Q: What does r2SCAN+rVV10 give for dicarbonyl(cyclopentadienyl)(ethyl)ruthenium adsorbed on bare Ru(0001) (1.01 nm² cell)?
A: The shortest C–Ru distance between the molecule and the surface (C in the molecule, Ru in the surface) is 2.04 Å, the shortest O–Ru distance between the molecule and the surface (O in the molecule, Ru in the surface) is 2.13 Å, the nearest molecule-to-surface Ru-Ru distance is 2.79 Å, the relative lengthening of the molecule's most elongated C-O bond upon adsorption is 9 % and the Bader net charge of the adsorbate is -0.93 e.